First-principles data

According to HSE, ordered MgSe0.25Te0.75 (space group R3m, #160) has a calculated band gap of 2.81 eV.

According to optPBE-vdW, InAl2B2N5 (space group Imm2, #44) has a formation energy of -0.81 eV per atom.

Experimentally, WO3 (P21/c) has a smallest direct gap of 3.5 eV (direct optical gap, photoelectrochemical). According to HSE, tetragonal tungstia (space group P4/ncc, #130) has a calculated smallest direct gap of 2.026 eV.

At the vdW-DF level, TaW2Nb (space group F-43m) (on the lattice of TaW2Mo) (remark: doubtful) shows a mean Fermi velocity of 6.981 10⁵ m/s.